DFT results

According to DFT (r2SCAN), NiIr2S4 (Fd-3m) has an Ir quadrupolar coupling magnitude of 156 MHz and a highest Ir NQR frequency of 78.3 MHz.

According to DFT (r2SCAN), Mn3Ir (P63/mmc) has an Ir quadrupolar coupling magnitude of 143 MHz and a highest Ir NQR frequency of 78.8 MHz.

According to DFT (r2SCAN), NiIrPt (P4/nmm) has an Ir quadrupolar coupling magnitude of 56.5 MHz, a highest Ir NQR frequency of 28.3 MHz, a main component V_zz of the EFG tensor at Pt of 3.55 ×10²¹ V/m² and an EFG asymmetry (Pt) of 0.00.

At the DFT (r2SCAN) level, LaPtCuGa2 (P4/nmm) shows a Cu quadrupolar coupling magnitude of 0.339 MHz and a highest Cu NQR frequency of 0.169 MHz.

According to DFT (r2SCAN), Ba2Pt3AuIn4 (P-4m2) has an Au quadrupolar coupling magnitude of 310 MHz and a highest Au NQR frequency of 155 MHz.

According to DFT (r2SCAN), ScIrPtGa (Pmmm) has an Ir quadrupolar coupling magnitude of 258 MHz, a highest Ir NQR frequency of 132 MHz, a main component V_zz of the EFG tensor at Pt of 17.6 ×10²¹ V/m² and an EFG asymmetry (Pt) of 0.53.

According to DFT (r2SCAN), LaIrAl11 (C2/m) has an Ir quadrupolar coupling magnitude of 56.5 MHz and a highest Ir NQR frequency of 29.2 MHz.

At the DFT (r2SCAN) level, NiIrSi (Pnma) shows an Ir quadrupolar coupling magnitude of 194 MHz and a highest Ir NQR frequency of 97.2 MHz.